Calculated properties

- bond cleavage in Ta(CH<sub>3</sub>)<sub>3</sub>(NH<sub>3</sub>)Cl<sub>2</sub>* yielding Ta(CH<sub>3</sub>)<sub>3</sub>(NH<sub>2</sub>)Cl<sub>2</sub>* + H* on ε-TaN(10-11) terminated by N atoms: harmonic transition-state theory on r²SCAN+rVV10//rev-vdW-DF2 (remark: the same calculation in rev-vdW-DF2 missed its lab check on barriers; a bond is so stretched that an adsorbate may be little more than its pieces; a pose with a barely broken bond is lower; the barrier may be far too high, as the path may not begin at the reactant's lowest pose; only an estimate, as no saddle converged; further bonds break past the saddle) 300 °C reverse rate constant per site at unit coverages, log10(k/s⁻¹) -3.4
- ferroelectric orthorhombic HfO<sub>2</sub>, lanthanum-on-hafnium substitution adjacent to the hydrogen interstitial, charge -1, spin 1/2, about C1 symmetry, nucleus: Hf with 7 O at 2.02 to 2.26 Å, 4.28 Å from the atom with the most spin: PBEsol on HSE06 geometries (remark: this charge is never the stable one; the electron may be partly the host's own) ∫(ρ↑ − ρ↓) dV over the atom's Voronoi cell 0.008 electrons
- HfN (Fm-3m), Br migration by the interstitial mechanism, at rest Br takes a site of N and pushes that atom out, at the highest saddle for diffusion in three dimensions, Br next to 4 N and 4 Hf, host N displaced off the lattice sites: DFT-r2SCAN lower Br vibrational frequency ħω normal to the jump path in a rigid host lattice 43 meV, ħω of Br (stiffer of two modes perpendicular to the path, fixed host) 44 meV
- amorphous In-Ga-Zn oxide (In:Ga:Zn = 3:2:1), Zn atom (bonded to 4 O at 1.90 to 2.03 Å), defect-free, quenched sample 8: HSE06 on r²SCAN geometries (remark: such values missed their lab check; a learned potential made the glass) zinc-67 quadrupolar coupling C_Q -23.5 MHz
- wurtzite GaN (P63mc), Be on Ga's site next to Mn on Ga's site, charge -1, spin 2, about Cs symmetry, nucleus: N with 1 Be at 1.83 Å, 1 Mn at 1.92 Å and 2 Ga at 1.97 Å, 1.92 Å from the atom with the most spin: PBEsol on HSE06 geometries (remark: the sign means little, as η is near 1) C<sub>Q</sub>(¹⁴N) -1.37 MHz
- aqueous oxidation of the Ge-Si bond of Ge(OH)2-Si on an edge of a ten-atom cage cut from silicon and capped with H, as on a (100) face, with Si elsewhere (a cluster model of SiGe) by peracetic acid, 3 further explicit waters, etchant at 1 mol/L, multistep oxidation: ωB97M-V/C-PCM//B3LYP-D4 (remark: this method missed its lab check) G<sub>rel</sub> of the reactant complex (RC) at 25 °C, with the infinitely separated reactants set to zero 11.9 kJ mol⁻¹, Gibbs free energy of the first transition state (Si-O bond formation) relative to the separated reactants at 25 °C 104.7 kJ mol⁻¹, Gibbs free energy of the intermediate (bond intact) relative to the separated reactants at 25 °C 78.3 kJ mol⁻¹, Gibbs energy of the second transition state relative to the separated reactants (Ge-O forms, Ge-Si breaks and O-O breaks, 25 °C) 83.5 kJ/mol, ΔG of the product complex vs. separated reactants (25 °C) -424.1 kJ mol⁻¹
- wurtzite ZnO (P63mc), Cu on Zn's site next to a vacancy of O, charge 0, spin 1/2, about Cs symmetry, nucleus: O with 4 Zn at 1.97 to 2.01 Å, 3.12 Å from the atom with the most spin: DD-PBE0 on HSE06 geometries (remark: this charge is never the stable one) isotropic hyperfine interaction with the oxygen-17 nucleus -1.76 MHz, uniaxial hyperfine constant b of the oxygen-17 nucleus (A∥ = a + 2b) -1.08 MHz, ∫(ρ↑ − ρ↓) dV over the atom's Voronoi cell 0.005 electrons
- ordered Sc<sub>0.125</sub>Al<sub>0.875</sub>N (Cm), cerium-on-aluminum substitution, an ordered alloy, on the 2a site with 4 N neighbours at a mean 1.91 Å, with the pure elements as reservoirs: DFT-HSE06 (remark: a hybrid suits this metal reservoir poorly; not checked against measurements) defect formation enthalpy with the Fermi energy at midgap 1.18 eV, favored charge state for the Fermi level at the gap center 0.00 e, formation energy at the VBM for charge state +1 -1.31 eV, formation energy at the VBM for charge state 0 1.18 eV, formation energy at the VBM for charge state -1 6.24 eV
- 2H-phase WS<sub>2</sub> (P63/mmc) with 3.12% V-for-W substitution (dopant concentration 5.7×10²⁰ cm⁻³), bulk layered crystal, periodic array of neutral dopants, at the undoped r2SCAN+rVV10 lattice, no spin-orbit coupling: TASK on r²SCAN+rVV10 geometries (remark: the same calculation in HSE06 missed its lab check) computed doping-induced band gap change between the host-like band edges -0.054 eV
- breaking of the Si–O linkage by H<sub>3</sub>PO<sub>4</sub> in water for phosphosilicate glass modeled as the SiF<sub>3</sub>-OPO(OH)<sub>2</sub> cluster, 3 further explicit waters, etchant at 1 mol/L, associative path: ωB97M-V/SMD//B3LYP-D4 (remark: this method missed its lab check) free energy of activation ΔG<sub>act</sub> (25 °C, max. rise from reactants or any prior minimum, even off-path) 46.5 kJ mol⁻¹, log₁₀(k<sub>TST</sub>/s⁻¹) per bond (25 °C, [etchant] = 1 M) 4.6
- bare (10-10) face of AlN, reacted BF3 (split into BF2 (on Al and N) and F (on Al)), coverage 1.08 per nm²: r²SCAN on r²SCAN+rVV10 geometries (remark: other products may be lower) adsorbate-induced vacuum level shift relative to the adsorbate-free surface 0.69 eV
- 12.5 cat% La-doped polar orthorhombic HfO<sub>2</sub> (Pca21) with charge-compensating vacancies on 3.12% of the oxygen sites and dopants sequentially filling neighboring cation layers perpendicular to the c axis, stress-free, Hf28La4O62 cell: DFT-PBEsol (remark: not checked against measurements; the polar phase is strongly distorted) unit-cell edge length a 5.242 Å, b-axis lattice constant 5.113 Å, unit-cell dimension along the c axis 5.113 Å
- H-passivated Ge(110) slab, one H per top Ge atom, with 0.7 HCl per square nanometre adsorbed on it, 1.36 nm² cell: r²SCAN+rVV10 (remark: a rebuilt layer, which a real surface needn't reach; this method missed its lab check on level shifts) E<sub>HOMO</sub> of the slab's top half (vs. vacuum level) -4.71 eV, LUMO level of the upper half of the slab relative to vacuum -3.67 eV
- amorphous In-Ga-Zn oxide (In:Ga:Zn = 1:4:1), O vacancy (charge +1; the missing O was bonded to 2 Ga and 1 Zn; nearest metals Ga at 1.7 Å, Zn at 1.7 Å, Ga at 2.9 Å, Ga at 3.1 Å and Ga at 3.3 Å): DFT-HSE06 (remark: not checked against measurements; a learned potential made the glass) energy relative to the average of the states with one more and one fewer electron (positive means this form is never stable) 0.81 eV
- HCOOH(a) → HCOO(a) + H(a) on the Mo(321) surface with a preadsorbed chlorine density of 7.2 atoms/nm², 1.11 nm² cell: RPBE//rev-vdW-DF2 (remark: the top lies below the separated reactants or products) reverse reaction barrier with respect to separately adsorbed products 0.88 eV, change in transition-state energy from the clean surface, with both energies relative to the gas 0.32 eV
- interstitial La in amorphous MoN, relaxed from the largest voids, mean over sites: DFT-r2SCAN (remark: a learned potential made the glass) Bader partial charge of lanthanum at the transition state of the lowest-activation-energy hop 1.75 e, La Bader volume in the transition state for the lowest-barrier migration hop 18.5 Å^3, magnetic moment of La at the easiest hop's saddle 0 μB, first-neighbor distance of La at the saddle of the hop with the lowest activation energy 2.33 Å
- rutile SnO<sub>2</sub> (P4<sub>2</sub>/mnm), cobalt-on-tin substitution, in its lowest form at each charge: DFT-r2SCAN (remark: the supercell may bias an open shell's anisotropy; not checked against measurements) lowest eigenvalue of the elastic dipole tensor in charge state -1, with the Fermi level at the VBM (positive for lattice expansion) -5.7 eV, P<sub>2</sub> (principal elastic dipole components ordered P<sub>1</sub> ≤ P<sub>2</sub> ≤ P<sub>3</sub>, positive = expansive), q = -1, E<sub>F</sub> = E<sub>VBM</sub> -4.9 eV, P<sub>max</sub>(q = -1, E<sub>F</sub> = E<sub>VBM</sub>), largest eigenvalue of the elastic dipole tensor (positive = expansion) -3.7 eV
- breaking of the Hf-O bond in a cluster model of HfO<sub>2</sub>, Hf(OH)F<sub>2</sub>-OHf(OH)<sub>3</sub>, on reaction with OH⁻ in the aqueous phase, 3 further explicit waters, etchant at 1 mol/L, hydrolysis: ωB97M-V/SMD//B3LYP-D4 (remark: this method missed its lab check; the change with temperature is unreliable; the metal has fewer neighbors than in many solids, so may react far more easily than its film; the metal may hold too few waters; ωB97M-V's barriers on metals are below measured ones; forms with a further bridge, which can be much lower, were left out) Gibbs free energy barrier at 80 °C (largest rise from the reactants or any preceding minimum) 65.8 kJ mol⁻¹, log₁₀(k<sub>TST</sub>/s⁻¹) per bond (80 °C, [etchant] = 1 M) 3.1
- non-crystalline WO<sub>3</sub>, reaction W-O + HBr → W-Br + H-O of one molecule with one W-O bond, at one 1.7 Å bond picked for a low transition state, with the attacked W bonded to 5 O, and the leaving O to 1 W, at the transition state: r²SCAN+rVV10 (remark: a learned potential made the glass; its cells are open ones, with large voids; the attacked bond doesn't fully break) net atomic charge on the attacked W (Bader) 3.01 e, partial charge (Bader) on the leaving O -0.90 e, atoms-in-molecules (AIM) net charge of the molecule's bromine -0.33 e, q<sub>Bader</sub>(transferred H) 0.37 e
- the product complex of the gas-phase ligand exchange SnCl2 + In(CH3)3 → Sn(CH3)Cl + In(CH3)2Cl, singlet: PW6B95-D3(BJ)//ωB97X-D3(BJ) (remark: not checked against measurements) enthalpy relative to the separated reactants at 298 K -127.0 kJ mol⁻¹
- α-Al2O3 (R-3c), C on O's site next to Si on Al's site, in its lowest form at each charge: DFT-r2SCAN (remark: not checked against measurements) relaxation volume in charge state -1 with the Fermi level at the valence band maximum 5.0 Å^3, defect relaxation volume in charge state -1 at E<sub>F</sub> = E<sub>CBM</sub> -3.0 Å^3, strain derivative of the defect formation energy, dE_f/dε, for biaxial tension in the (001) plane, q = -1, E<sub>F</sub> at the VBM -220 meV/%, dE_f/dε for uniaxial stress ∥ [100] (ε > 0 in tension, q = -1, E<sub>F</sub> = E<sub>VBM</sub>, min. over orientations) -92 meV/%, max ∂E<sub>form</sub>/∂ε for [100] uniaxial stress, tension positive, maximum taken over orientations, charge state q = -1, ε<sub>F</sub> = VBM -58 meV/%
- cubic Y<sub>2</sub>O<sub>3</sub>, manganese-on-yttrium substitution, charge -1, spin 5/2, on the Y site with 6 O at a mean 2.28 Å, about S6 symmetry: DD-PBE0 on HSE06 geometries total manganese spin population 4.72 electrons, total oxygen spin population 0.26 electrons, total yttrium spin population 0.02 electrons
- gas-phase abstraction Cu(acac)2 + O → Cu(CH<sub>3</sub>C(O)CHC(CH<sub>2</sub>)O)(acac) + OH, acac: acetylacetonate: PBE0-D3(BJ)//ωB97X-D3(BJ) (remark: the same calculation in ωB97M-V missed its lab check on transition metals' reaction enthalpies) Δ<sub>r</sub>H(298 K) -42.5 kJ mol⁻¹
- zinc-blende GaAs (F-43m), S on As's site next to a vacancy of Ga, charge -1, spin 1/2, about Cs symmetry, nucleus: S with 3 Ga at 2.37 Å, part of the defect, 3.93 Å from the atom with the most spin: PBEsol on HSE06 geometries quadrupole coupling constant (QCC) eQV_zz/h for sulfur-33 19.2 MHz, ∫(ρ↑ − ρ↓) dV over the atom's Voronoi cell 0.005 electrons